Formula & Space group & Case & Theory & Result \\
\hline
bismuthinite (Bi$_{2}$S$_{3}$) & Pnma & -0.8% uniaxial strain along [001] & r2SCAN+D3(BJ)-ATM & ΔE vs. the undeformed cell 0.279 meV per atom; σ (uniaxial, tension positive) -0.447 GPa \\
Sn$_{2}$PtSe$_{6}$ & P-31m & +0.75% biaxial strain in the (0001) plane & DFT (LDA) & ΔE vs. the undeformed cell 0.994 meV per atom; mean in-plane stress σ$_{∥}$ (positive = tensile) 0.900 GPa \\